Simulation summary

Task: estimate the DFT-PBEsol result for KLiSTe4 (space group I-4) (remark: doubtful: it relaxed to a cell whose proportions differ from the given one's by over 8%).
Answer: softest optical mode frequency at q = 0 (negative if unstable) -92.60 cm⁻¹